Simulation summary

Within r2SCAN ΔSCF on r2SCAN+rVV10 geometries, a Sn atom (in C6H18N3Sn; bonded to 3 N, and to 2 Ru of the surface) of reacted Sn(NMe2)4 (split into C6H18N3Sn (on Ru) and C2H6N (on Ru)) on Ru(0001) surface with a 1/4 ML p(2×2) oxygen adlayer in hcp hollow sites (surface coverage 0.99 nm⁻²) (remark: not checked against measurements; other products may be lower) is found to have a core-level Sn 3d5/2 binding-energy shift (relative to Sn bonded to 4 N in gaseous Sn(NMe2)4, after adding the adsorbate-free surface's work function) of -0.72 eV, an initial-state part of the Sn 3d5/2 shift (relative to Sn bonded to 4 N in gaseous Sn(NMe2)4, after adding the adsorbate-free surface's work function) of 1.67 eV and a final-state (screening) part of the Sn 3d5/2 shift (relative to Sn bonded to 4 N in gaseous Sn(NMe2)4, after adding the adsorbate-free surface's work function) of -2.39 eV.

tetragonal (P42/nmc) ZrO2 with Te on 12.5% of the cation sites (stress-free, one quasi-random Zr28Te4O64 cell) was studied in r2SCAN+rVV10 (remark: not checked against measurements), where its short lattice constant of the pseudocubic cell equals 5.129 Å, its intermediate edge length of the pseudocubic cell equals 5.139 Å and its pseudocubic long-axis length equals 5.258 Å.